Computed values

crystal, space group, method, result
ScOBr, Pmmn, r2SCAN+SOC, valence spin splitting 0.00 meV; valence spin splitting coefficient α 0.00 eV Å; conduction spin splitting 0.00 meV; conduction spin splitting coefficient α 0.00 eV Å
Li6AlSb3, P2_1/m, r²SCAN, field gradient Vzz (Al) 5.20 ×10²¹ V/m²; field gradient's asymmetry (Al) 0.14; quadrupole coupling size (Al) 18.4 MHz; highest NQR line (Al) 5.51 MHz
K3NaBe2F8, P-3m1, r²SCAN, electron density of states mass 0.57 m_e; effective density of conduction states at 300 K 1.1e+19 per cm³; distance to the next conduction band 2.61 eV; hole mass 21 m_e; hole density of states mass 23 m_e; effective density of valence states at 300 K 2.7e+21 per cm³
Ba2CuWO6, I4/mmm, r²SCAN, elastic constant (C11) 288 GPa; elastic constant (C12) 91.5 GPa; elastic constant (C13) 86.6 GPa; elastic constant (C33) 135 GPa; elastic constant (C44) 65.6 GPa; elastic constant (C66) 56.2 GPa
WP, P-6m2, r²SCAN, field gradient Vzz (W) -2.12 ×10²¹ V/m²; field gradient's asymmetry (W) 0.00; field gradient Vzz (P) -0.22 ×10²¹ V/m²; field gradient's asymmetry (P) 0.00
Rh2CuBi, Fm-3m, r²SCAN, mean Bader basin volume (Rh) 16.6 Å³; mean Bader basin volume (Cu) 11.8 Å³; mean Bader basin volume (Bi) 17.6 Å³
Pd8Te, I4/mmm, r²SCAN, permittivity at 633 nm (ε1) -15; permittivity at 633 nm (ε2) 19
LiCeSi2, Pnma, r²SCAN, field gradient Vzz (Li) -0.05 ×10²¹ V/m²; field gradient's asymmetry (Li) 0.48; quadrupole coupling size (Li) 0.045 MHz; highest NQR line (Li) 0.023 MHz